Calculated properties

Calculations on corundum-type Mg₄Ta₂O₉ (under biaxial strain of +3% in the (112̄0) plane) with r²SCAN yield a calculated band gap of 4.77 eV.